| Formula | System | Method | Remark | ¹⁷O quadrupole coupling C_Q (eQV_zz/h) [MHz] |
|---|---|---|---|---|
| reduced-density amorphous InGaZnO$_{4}$ (ρ = 5.53 g cm⁻³) | O atom (bonded to 1 In, 1 Ga and 2 Zn; to 1 In and 3 Zn without the defect; 3.07 Å from the defect) at interstitial H (charge -1; as H on metal; nearest metals Zn at 1.6 Å, Zn at 1.7 Å, In at 3.2 Å, In at 3.4 Å and Zn at 3.4 Å) | HSE06 on r²SCAN geometries | such values missed their lab check; a learned potential made the glass; usually not the lowest form at this charge | -3.11 |